Calculated properties

compound; space group; system; theory; remark; result
the gas-phase dissociative ionization e⁻ + MnEt(CO)4 → MnEt(CO)3⁺ (rearranged) + CO + 2 e⁻; -; -; B2GP-PLYP-D3(BJ)//ωB97X-D3(BJ); "not checked against measurements; a ground state's spin is unsure"; thermodynamic energy threshold E_thr at 0 K 10.09 eV
amorphous In-Ga-Zn oxide (In:Ga:Zn = 1:4:1); -; O atom (of those within 4 Å) whose 1s level changes most at an O vacancy (charge 0); LAK ΔSCF on r2SCAN geometries; "not checked against measurements; a learned potential made the glass; some sites may ionize in a larger cell; some sites include a lasting rearrangement of the glass"; "average O 1s chemical shift from the mean oxygen binding energy in the defect-free film (32 sites) -0.12 eV; lowest of 32 site-resolved oxygen 1s binding-energy shifts, with the oxygen mean in the defect-free film taken as zero -1.24 eV; maximum ΔEB(O 1s) over 32 sites, referenced to the mean for O in the defect-free film 0.90 eV; O 1s ΔBE spread (1σ over 32 sites) 0.54 eV; O 1s XPS binding-energy shift from the element's average in the defect-free film (mean over the 8 sites 3-fold coordinated by Ga) 0.09 eV; O 1s XPS binding energy shift from the oxygen average of the defect-free film, mean of the 8 sites coordinated to 1 In and 2 Ga 0.04 eV"
zinc selenide (ZnSe); -; Pb-on-Zn substitution (Pb_Zn), net magnetization 0 μB (q = +2), 1 μB (q = +1); DD-r2SCAN; such values missed their lab check; "energy released on relaxing charge state +2 from the equilibrium geometry of charge state +1 to its own 0.37 eV; SHR in charge state +2, from the geometry of charge state +1 17; accepting-mode phonon energy ħΩ for charge state +2, along the +2/+1 configuration coordinate 20 meV; energy released on relaxing charge state +1 from the equilibrium geometry of charge state +2 to its own 0.43 eV; SHR in charge state +1, from the geometry of charge state +2 20; accepting-mode phonon energy ħΩ for charge state +1, along the +2/+1 configuration coordinate 20 meV"
amorphous In-Ga oxide (In:Ga = 1:5); -; "O atom (bonded to 1 In and 3 Ga; 3.20 Å from the defect) at interstitial H (charge +1; as a hydroxyl; nearest metals Ga at 2.5 Å, In at 2.6 Å, Ga at 2.6 Å, Ga at 2.7 Å and In at 2.8 Å)"; HSE06 on r2SCAN geometries; "such values missed their lab check; a learned potential made the glass"; oxygen-17 quadrupolar coupling C_Q 5.36 MHz
gas-phase reaction LaCp2(NiPr2) → LaCp2 + NiPr2; -; -; a collision-limit estimate on ωB97M(2)//PBE0-D3(BJ); not checked against measurements; "log10 of an upper bound on the high-pressure rate constant in s⁻¹ at 200 °C -17.9; log10 of an upper bound on the high-pressure rate constant in s⁻¹ at 300 °C -11.1; log10 of an upper bound on the high-pressure rate constant in s⁻¹ at 400 °C -6.3"
adsorbate-free AlN(10-10); -; etch step CF3I(g) → CF2 (on 1 Al) + F (on 1 Al) + I (on 1 Al), where the CF2 is held only through its F, with no bond from its C to the surface (CF3I breaking its C-I bond), in-plane cell area of 0.93 nm²; RPBE//r2SCAN+rVV10; not checked against measurements; "activation energy Ea with respect to the adsorbed reactant state 1.20 eV; saddle-point energy relative to the separated-reactant asymptote 0.71 eV"
solid V(C12H18N)2 (C12H18N has SMILES c1c[cH-]c(CCN2CCCCC2)c1); -; molecular crystal, space group P21/c, 2 formula units per primitive cell; r2SCAN-D4//rev-vdW-DF2; the same calculation in rev-vdW-DF2 missed its lab check on differences between like compounds; "electronic sublimation energy (no vibrational corrections) 140.7 kJ mol⁻¹; ΔH_subl at 298 K (est., static energy less 2RT) 135.7 kJ mol⁻¹; D4 dispersion correction to the static sublimation energy 92.5 kJ mol⁻¹"
reaction Si3H8* → SiH3SiH2SiH2* + H* on Ru/Si-terminated CsCl-type RuSi(110) with 6.2 CO per nm² preadsorbed; -; A = 0.97 nm²; optB88-vdW//rev-vdW-DF2; the same calculation in rev-vdW-DF2 missed its lab check on clean surfaces' barriers; "reverse barrier height, Eb,rev, from products at infinite separation on the surface 0.97 eV; TS energy vs. gas-phase reactant -0.50 eV; transition-state energy relative to that on the clean surface, both referenced to the gas phase 2.32 eV"
an extra Ni atom in amorphous SrTiO3; -; charge +3, Fermi level at mid-gap, mean over cells' lowest sites; DD-PBE0 on r2SCAN geometries; "not checked against measurements; a learned potential made the glass"; incorporation energy relative to an isolated Ni atom -2.62 eV
zirconium silicate (ZrSiO4); I41/amd; Au interstitial defect (Au_i); DD-RSH-CAM; "a lower state may be missing; the guest may have taken a host atom's site; the carriers may be the host's own; a further charge may be stable; this method missed its lab check"; q_min (lowest stable charge state) -1 e
sapphire (alumina); -; Pt-on-Al substitution (Pt_Al), charge -1, spin 1, about C3 symmetry, nucleus: Pt with 6 O at 2.09 to 2.22 Å, part of the defect and with the most spin; DD-PBE0 on HSE06 geometries; -; integrated spin magnetization in the atom's Voronoi volume 1.394 electrons
a 4-layer stack of GaS in AbbA CaaC AbbA BaaB stacking; -; sites lettered from the bottom, anions in capitals; rev-vdW-DF2 with spin-orbit coupling; not checked against measurements; "valence-band maximum (VBM) energy referenced to the upper vacuum level, at a fraction 0.07 of the path from Γ to K -5.927 eV; layer 1 character of the valence-band maximum (bottom layer = 1) 14 %; layer 2 character of the valence-band maximum (bottom layer = 1) 37 %; layer 3 character of the valence-band maximum (bottom layer = 1) 36 %; layer 4 character of the valence-band maximum (bottom layer = 1) 13 %; conduction band minimum at Γ relative to the top vacuum level -4.175 eV"
4H-SiC (P63mc) with Be on 2.78% of the Si sites (1.3×10²¹ cm⁻³); -; periodic array of neutral dopants, site beside 4 C (hexagonal), at the undoped r2SCAN lattice, site symmetry 3m, no spin-orbit coupling; TASK on r2SCAN geometries; "not checked against measurements; another form is close in energy, and other methods may prefer it"; "total moment μ_tot per dopant 0.42 μ_B; magnetic moment of the beryllium atom 0.02 μ_B; magnetic moment on the neighbours of Be 0.17 μ_B"
non-crystalline In-Zn oxide of metal composition In:Zn = 1:2; -; "O atom (bonded to 4 Zn; 2.82 Å from the defect) (the higher in shift of 2 such) at interstitial H (charge -1; as H on metal; nearest metals Zn at 1.8 Å, In at 2.0 Å, Zn at 2.8 Å, Zn at 3.0 Å and In at 3.0 Å)"; r2SCAN; "not checked against measurements; a learned potential made the glass; usually not the lowest form at this charge; without the cell's charged background, about 0.2 eV higher per unit of positive charge; with the core hole its sign may differ"; "O 1s BE shift (initial state only) vs. mean O BE of the defect-free film 0.20 eV; initial-state contribution to the O 1s binding energy shift, referenced to the same atom with no defect present -0.09 eV"
interstitial O near the a-Al2O3/a-SiO2 interface; -; 0.9 Å deep into amorphous Al2O3 (interface 2), Q = +2 bonded to 4 Al, Q = -2 bonded to 4 Al, Fermi level at the valence band maximum of the amorphous Al2O3, with respect to O2 molecules; HISS; "one site in one model; the defect moves or rebonds away from this site; an unsure charge correction; not checked against measurements"; formation energy, charge state +2 -0.81 eV
hydrogen interstitial (H_i) in amorphous Sn-Zn oxide with Sn:Zn = 1:2; -; N = 154 atoms, sample 3; r2SCAN + transition-state theory; "a learned potential made the glass; the activation energy is too high, to judge by measurements on In-Ga-Zn oxides"; "lg(D / cm² s⁻¹) at 100 °C, Fermi level at EC, with trapping at charge -1 -16.3; lg(D / cm² s⁻¹) at 200 °C, Fermi level at EC, with trapping at charge -1 -13.1; lg(D / cm² s⁻¹) at 300 °C, Fermi level at EC, with trapping at charge -1 -11.1; lg(D / cm² s⁻¹) at 400 °C, Fermi level at EC, with trapping at charge -1 -9.7"
(O2)_i in a-InZnO (In:Zn = 1:1); -; at a site beside a void where it rests at charge 0 as a triplet O2 molecule, with O bonded to Zn at 2.30 Å, In at 2.46 Å, and O bonded to Zn at 2.47 Å, Fermi level at the conduction band minimum, against O2 gas; HISS; "a learned potential made the glass; not checked against measurements, and a related check on crystals missed; without dispersion; one site in one model"; formation energy of the defect in the -1 charge state 0.85 eV
aqueous conversion of [Ca(C6H5O2)(H2O)5]⁺ (pentagonal bipyramidal, singlet, ligand bound by 1 phenolic O and 1 phenolic OH, protonated at coordinated phenolic O) to [Ca(C6H5O2)(H2O)4]⁺ (octahedral, singlet, ligand bound by 1 phenolic O and 1 phenolic OH, protonated at coordinated phenolic O); -; "balanced by liquid water; ligand, in any protonation state: catecholate"; r2SCAN-D4/SMD//B3LYP-D4 with no outer waters; not checked against measurements; standard free energy change ΔG° at 25 °C 9.7 kJ mol⁻¹
H3PO4-mediated scission of the Si–O bond of Si(CH2NH2)(OH)2-OSiH3, a cluster model of a low-κ film or a silane monolayer, in water; -; 3 additional explicit H₂O, etchant at 1 mol L⁻¹, associative reaction path; LC-ωPBE-D3(BJ)/SMD//B3LYP-D4; "this method missed its lab check; the change with temperature is unreliable"; "per-bond log10 TST rate (rate in s⁻¹) for 1 M etchant at T = 80 °C 6.3; per-bond log10 TST rate (rate in s⁻¹) for 1 M etchant at T = 160 °C 7.4"
reaction Al(hfac)(CH3)2* → Al(hfac)(CH3)* + CH3* on Al/Cu-terminated η2-CuAl(001) (axes b < c < a); -; hfac: hexafluoroacetylacetonate; harmonic transition-state theory on r2SCAN+rVV10//rev-vdW-DF2; the same calculation in rev-vdW-DF2 missed its lab check on barriers; "base-10 logarithm of the forward reaction rate constant in s⁻¹ at 200 °C 6.7; base-10 logarithm of the forward reaction rate constant in s⁻¹ at 300 °C 7.8; base-10 logarithm of the forward reaction rate constant in s⁻¹ at 400 °C 8.5; log10 of the reverse rate constant in s⁻¹ at 300 °C, per site at unit coverages 2.1; log₁₀ of the surface reaction probability per collision from the gas phase at 300 °C 0.0"
monoclinic hafnium oxide; -; Se-on-O substitution (Se_O), charge state -1, total spin 1/2, O site with CN = 3 (avg. O–Hf 2.08 Å), point group ≈ C1; HSE06; -; "total spin population on the Hf atoms 0.67 electrons; total spin population on the O atoms 0.32 electrons; total spin population on the Se atoms 0.01 electrons"
o-ZrO2 (Pca21) with 6.25 cation % Al filled layer by layer into adjacent cation planes stacked along [001] and compensating vacancies at 1.56% of the O positions; -; fully relaxed (zero stress), Zr30Al2O63 supercell, single ferroelectric domain, Voigt axes 1 ∥ long lattice vector and 3 ∥ P counted from fluorite; r2SCAN+rVV10; not checked against measurements; "C44 76 GPa; C55 69 GPa; C66 112 GPa"
all-amorphous SiO2-on-InGaZnO4 stack; -; "O atom (bonded to 1 H at 0.96 Å and 2 In at 2.10 to 2.19 Å; bonded to the added H; 4.0 Å into the amorphous InGaZnO4 from the interface) at an O vacancy with added 2 H (charge +4; 6.0 Å into the amorphous InGaZnO4 from the interface) in a stack"; HSE06 ΔSCF; "atoms' shifts narrowly missed their lab check; one small model of the interface; includes a wider rearrangement of the stack; an unsure alignment; the passivant doesn't stay bonded at the defect"; ΔBE (O 1s, same atom, with defect minus without) 2.15 eV
H-transfer step from adsorbed CH3CH2OH to the Pt(111) surface, CH3CH2OH* → CH2CH2OH* + H*; -; -; RPBE//rev-vdW-DF2; not checked against measurements; ΔEr (each adsorbed species calculated separately) 0.20 eV
Ru; P63/mmc; ordered alloy with P on 1 of 16 Ru sites, neutral Ru15P cell of symmetry Pm, in tension along [0001], other stresses relaxed; r2SCAN; "run without spin, though a magnetic state lies lower at the highest stress; the cell distorts with no load, and only one orientation of that was followed"; "lateral strain normal to both the tensile axis and [2-1-10] at 1% elongation -0.3 %; lateral strain normal to both the tensile axis and [2-1-10] at 2.5% elongation -0.6 %; lateral strain normal to both the tensile axis and [2-1-10] at 5% elongation -1.1 %; lateral strain normal to both the tensile axis and [2-1-10] at 7.5% elongation -1.4 %; lateral strain normal to both the tensile axis and [2-1-10] at 8.8% elongation -1.6 %; lateral strain normal to both the tensile axis and [2-1-10] at 10% elongation -1.8 %"
Cu; Fm-3m; randomly placed Mg atoms on Cu sites, 25.0 per 100 lattice sites; PBEsol; "the lattice partly rebuilt itself on relaxing; a cell changed shape, which a film might not allow"; "crystal density 6.84 g/cc; volume change relative to the perfect crystal with the same number of lattice sites (uncertainty at least 0.5 percentage points) 15.8 %"
Sn-doped α-Ga2O3 (R-3c) with 3.12% of the Ga sites substituted (1.3×10²¹ cm⁻³); -; periodic charge-neutral doping, pristine r2SCAN lattice constants, SOC not included; TASK on r2SCAN geometries; not checked against measurements; M_rms·V_cell for dopant scattering of electrons (q = 0.70 Å⁻¹, states 1.31 eV from Ec) 110 eV Å³
the reaction NH3* → NH2* + H* on Mo(110) precovered with 1.1 PhMe per nm²; -; 1.75 nm² cell; RPBE//rev-vdW-DF2; not checked against measurements; ΔEr (each adsorbed species calculated separately) -0.78 eV
ZnMgO2; Pmc21; C-on-O substitution (C_O), ordered alloy, 2a site coordinated by 2 Mg and 2 Zn at an average distance of 1.98 Å; G0W0@r2SCAN + r2SCAN relaxation energies; "an unsure finite-size correction; a charge may not be stable; the host's gap may be too narrow; the carriers probably lie mostly on the host's atoms; not converged with the cell's size; not checked against measurements"; "(4+/3+) level relative to the valence band maximum 2.06 eV; (3+/2+) level relative to the valence band maximum 2.09 eV"
Si-Br hydrolysis (aq., HF-assisted, Si(SiH3)3-Br cluster for post-halogen-etch Si); -; 3 additional explicit H₂O, etchant at 1 mol L⁻¹, associative reaction path; r2SCAN-D4/SMD//B3LYP-D4; "this method missed its lab check; no saddle was found, so a constrained structure stands in for it"; ΔG of TS1 for Si-O bond formation at 25 °C with respect to the separate reactants 37.8 kJ mol⁻¹
Ge•(Si₂Ge) dangling bond near the relaxed Si0.5Ge0.5(001)/SiO2 boundary; -; 1.4 Å into the Si0.5Ge0.5 from interface 1, total charge 0, reaction: Ge-H + H2O → Ge-OH + H2; HISS; "one path at one site in one model; not checked against measurements"; "initial-state energy EIS referenced to the isolated neutral passivated dangling bond and H2O(g) 0.11 eV; energy of the transition state with respect to a lone neutral passivated site and a free H2O molecule 2.02 eV; product-state energy referenced to the isolated neutral passivated defect and gaseous H2O 0.65 eV"
CdMg3Te4; P-43m; Co-on-Cd substitution (Co_Cd), alloy with ordered site occupancies; r2SCAN+rVV10 with HSE06 band edges; "a charge may not be stable; this method missed its lab check"; highest stable charge state 1 e